First-principles data

formula & theory & remark & Schottky barrier to the valence band [eV] \\
\hline
crystalline Ag3Ti on amorphous HfSiO4 with 2 O/nm² between them & r2SCAN with HSE06 band edges & a learned potential made the glass; doubtful & 4.265 \\